Calculated properties

A15 PbNb₃ [Pm-3n, no. 223] | RPBE | magnetic moment per atom 0.00 μ_B/atom
C40 VSi₂ [P6₄22, no. 181] | RPBE | magnetic moment per atom 0.00 μ_B/atom
D022 Pd₃Ta [I4/mmm, no. 139] | optB86b-vdW | magnetic moment per atom 0.00 μ_B/atom
GaMo4S8 [F-43m] | HSEsol | magnetic moment per atom 0.08 μ_B/atom